According to r2SCAN meta-GGA, hexagonal lithium indium nitride (LiInN) in P-6m2, No. 187 has a magnetization M of 0.0 μB/atom.